At the PBE+D4 level, orthorhombic ordered InP0.8As0.2 (Imm2, orthorhombic) (+1.5% strain applied along the [010] axis) shows a mean atomic volume of 26.5 A^3/atom.
At the PW91 level, In3GaSe4 (I-42m) (+1.5% uniaxial strain along [001]) shows a mean atomic volume of 27.9 A^3/atom.
At the MACE-MPA-0 (machine-learned potential) level, PbGe3Se3Te (P4/mmm) (remark: without LO-TO splitting) shows a highest optical phonon frequency at Γ of 149 1/cm.
At the PBE level, TiMoCoAu (P4mm) (+1.6% biaxial strain in the (001) plane) shows a mean atomic volume of 15.2 A^3/atom.
According to PBE+D3(BJ), trigonal HfSnSSe3 (P3m1, trigonal) (at a pressure of 4.5 GPa) has a lowest optical-branch frequency at the BZ center (negative for an imaginary mode) of 36.52 1/cm.
At the PBE level, InGa2As3 (Imm2) (+3% uniaxial strain along [001]) (remark: without LO-TO splitting) shows a highest optical phonon frequency at Γ of 242 1/cm.
At the PBE level, trigonal Cr2Si (P-3m1, trigonal) (biaxial ε_∥ = -0.8%, (11-20) plane) (remark: doubtful) shows a mean atomic volume of 11.8 A^3/atom.
According to GFN1-xTB (tight binding), SnSi2Ge3 (I-4m2) (+1.5% biaxial strain in the (001) plane) has a total energy per atom referenced to zero strain of 3.274 meV per atom and a ⟨σ_∥⟩ (tension positive) of 1.398 GPa.